Simulation summary

Formula, Space group, Case, Method, Remark, Result
(1 1 0) Pt3Si surface, C2/m, -, RPBE, -, E_ad of O using RPBE 0.95 eV; E_ad of C using RPBE 2.89 eV; carbon adsorption energy minus oxygen adsorption energy calculated with the RPBE functional 1.94 eV
TaPt2, Cmcm, -, RPBE, -, E_ad of O using RPBE -0.88 eV
(1 1 2) Ag6ZnGa surface, P4/mmm, -, RPBE, -, E_ad of O using RPBE 1.02 eV
HfVGe, I4/mmm, (001) surface, RPBE, -, E_ad of O using RPBE -1.757 eV
YPd5Sn, P4/mmm, -, RPBE, -, E_ad of O using RPBE 1.45 eV; energy of adsorption of OH (GGA-RPBE) 0.23 eV; RPBE-calculated ΔE_ads(O) − ΔE_ads(OH) 1.22 eV
(0 0 1) NaNiPt2O6 surface, C2/m, -, RPBE, relaxed again to a volume 9% larger than its try's, E_ad of O using RPBE 3.288 eV; energy of adsorption of OOH (GGA-RPBE) 3.88 eV; RPBE-calculated ΔE_ads(O) − ΔE_ads(OOH) -0.59 eV
(0 0 1) Nb2S surface, C2/m, -, RPBE, -, E_ad of O using RPBE -0.75 eV
(1 1 -2) Y5Mo2O12 surface, C2/m, -, RPBE, -, E_ad of O using RPBE -0.36 eV; E_ad of Cl using RPBE -1.21 eV; oxygen adsorption energy minus chlorine adsorption energy calculated with the RPBE functional 0.85 eV
(1 2 1) CoIr4 surface, I4/m, -, RPBE, -, E_ad of O using RPBE 0.59 eV; energy of adsorption of CO (GGA-RPBE) -1.85 eV; RPBE-calculated ΔE_ads(O) − ΔE_ads(CO) 2.44 eV
(1 1 0) chalcopyrite CdGeAs2 surface, I-42d, -, RPBE, relaxed again to a volume 9% larger than its try's, E_ad of O using RPBE 0.81 eV; energy of adsorption of CO (GGA-RPBE) -0.03 eV; RPBE-calculated ΔE_ads(O) − ΔE_ads(CO) 0.84 eV
(2 0 1) Gd2Pt2Cd surface, P4/mbm, -, RPBE, -, E_ad of O using RPBE -1.634 eV; energy of adsorption of OOH (GGA-RPBE) 2.21 eV; RPBE-calculated ΔE_ads(O) − ΔE_ads(OOH) -3.85 eV
(1 0 3) CaCo2P2 surface, I4/mmm, -, RPBE, -, E_ad of O using RPBE -0.96 eV
(1 0 0) LaCo10Ga3 surface, Fmm2, -, RPBE, -, E_ad of O using RPBE -1.22 eV
(1 1 2) Sc3NiC4 surface, Immm, -, RPBE, -, E_ad of O using RPBE -1.571 eV
(1 1 1) Fe10AlB3 surface, Fm-3m, -, RPBE, -, E_ad of O using RPBE -0.74 eV
(1 0 1) CrP surface, Pnma, -, RPBE, -, E_ad of O using RPBE 0.15 eV; E_ad of C using RPBE 2.98 eV; carbon adsorption energy minus oxygen adsorption energy calculated with the RPBE functional 2.82 eV
NbW5, Cmmm, slab: large, RPBE, -, E_ad of O using RPBE -1.83 eV
(1 0 1) ScCoSn surface, Pnma, -, RPBE, -, E_ad of O using RPBE -1.917 eV
(0 0 1) TcFe8 surface, Fmmm, -, RPBE, -, E_ad of O using RPBE -0.78 eV; E_ad of C using RPBE 1.08 eV; carbon adsorption energy minus oxygen adsorption energy calculated with the RPBE functional 1.862 eV
chalcopyrite TlCuSe2, -, -, RPBE, relaxed again to a volume 9% larger than its try's, E_ad of O using RPBE 1.92 eV; energy of adsorption of OH (GGA-RPBE) 0.82 eV; RPBE-calculated ΔE_ads(O) − ΔE_ads(OH) 1.11 eV
Sc4Sb3, I-43d, "(310) surface, slab: large", RPBE, -, E_ad of O using RPBE -3.45 eV
(2 1 3) Ta5Ge3 surface, I4/mcm, -, RPBE, -, E_ad of O using RPBE -2.43 eV; energy of adsorption of CO (GGA-RPBE) -2.21 eV; RPBE-calculated ΔE_ads(O) − ΔE_ads(CO) -0.22 eV
(10-14) ScTaC2 surface, R-3m, -, RPBE, -, E_ad of O using RPBE -0.252 eV
LaPd2In, P63/mmc, "(10-13) surface, slab: large", RPBE, -, E_ad of O using RPBE -2.02 eV